Simulation summary

According to GW (G0W0@PBE), SrHF (space group F-43m) has a calculated Eg of 7.49 eV. At the PBEsol0 level, LiGeH3O3 (space group Pna21, orthorhombic) shows a calculated Eg of 5.77 eV.